When ZrVIr [Imma] is calculated with r2SCAN, the minimum V–V interatomic distance is 2.50 angstrom, the minimum vanadium–iridium bond distance d_min is 2.59 angstrom and the minimum zirconium–vanadium bond distance d_min is 2.97 angstrom.
When K4Ti4OI12 [Cm] is calculated with r2SCAN+U+rVV10, the mean atoms-in-molecules (AIM) charge on K is 0.86 e, the mean atoms-in-molecules (AIM) charge on Ti is 1.56 e, the mean atoms-in-molecules (AIM) charge on O is -1.38 e and the mean atoms-in-molecules (AIM) charge on I is -0.69 e.
When Li2YScAg2In2 [P-4m2] is calculated with r2SCAN, the interband contribution to ε2 at 0.5 eV is 1.4, the interband contribution to ε2 at 0.75 eV is 21, the interband contribution to ε2 at 1 eV is 25, the interband contribution to ε2 at 1.25 eV is 23, the interband contribution to ε2 at 1.5 eV is 22 and the interband contribution to ε2 at 2 eV is 18.
When ScZr2NiCu2Ga3 [Amm2] is calculated with r2SCAN, the worst-axis ρ0λ is 32.0 ×10⁻¹⁶ Ω m².